r2SCAN+rVV10 run on C2H8Cl2N4O2Zn in #2 finished: Zn 3d orbital occupancy per atom = 10, band center ε_3d − E_VBM of occupied Zn states = -4.43 eV, C 2p orbital occupancy per atom = 1.6, band center ε_2p − E_VBM of occupied C states = -5.95 eV, O 2p orbital occupancy per atom = 4.9, band center ε_2p − E_VBM of occupied O states = -3.03 eV
r2SCAN meta-GGA run on Sr-Pd-Ga compound SrPd8Ga4 in #139 finished: calculated band gap = 0.00 eV
r2SCAN+rVV10 run on TbSb2 in Cmce finished: σ_abs/V for a small spherical nanoparticle in water at λ = 400–700 nm = 16 μm²/μm³, σ_abs/V for a small spherical nanoparticle in water at λ = 700–1350 nm = 5.7 μm²/μm³
r2SCAN+rVV10 run on Ba2PtS3 (barium platinum sulfide) in #71 finished: transport spin polarisation = -7 %
r2SCAN meta-GGA run on Ti-Nb-Bi compound Ti2NbBi in #123 finished: σ_abs/V for a small spherical nanoparticle in water at λ = 400–700 nm = 16 μm²/μm³, σ_abs/V for a small spherical nanoparticle in water at λ = 700–1350 nm = 3.9 μm²/μm³
r2SCAN meta-GGA run on Ca-Mg-Zr compound CaMg14Zr in #123 finished: mean Bader charge on calcium atoms = 1.15 e, mean Bader charge on magnesium atoms = 0.19 e, mean Bader charge on zirconium atoms = -3.81 e
r2SCAN meta-GGA run on YThAl6 in P-6m2 finished: EFG V_zz (Y) = 0.99 ×10²¹ V/m², EFG asymmetry (Y) = 0.00, EFG V_zz (Th) = 4.94 ×10²¹ V/m², EFG asymmetry (Th) = 0.00, modulus of the thorium nuclear quadrupole coupling e²Qq/h = 371 MHz, maximum thorium nuclear quadrupole resonance (NQR) frequency = 111 MHz
r2SCAN meta-GGA run on Y-Ag-Au-Al compound Y2AgAu4Al3 in #115 finished: mean Bader charge on yttrium atoms = 1.81 e, mean Bader charge on silver atoms = -0.31 e, mean Bader charge on gold atoms = -2.04 e, mean Bader charge on aluminum atoms = 1.61 e
r2SCAN+rVV10 run on Sr8P5Cl in #82 finished: ab-plane effective electron mass = 1.5 m_0, electron effective mass along [001] = 0.26 m_0
r2SCAN meta-GGA run on Hf-Nb-Ir compound HfNb4Ir5 in #123 finished: σ_abs/V for a small spherical nanoparticle in water at λ = 400–700 nm = 7.9 μm²/μm³, σ_abs/V for a small spherical nanoparticle in water at λ = 700–1350 nm = 7.0 μm²/μm³
HSE06 hybrid DFT run on Na2CuMnBr6 (sodium copper manganese bromide) in #1 finished: calculated smallest valence-to-conduction band separation at the same k-point = 1.80 eV
r2SCAN+U run on Ge2VO6 in #14 finished: electron band mass = 4.40 m_0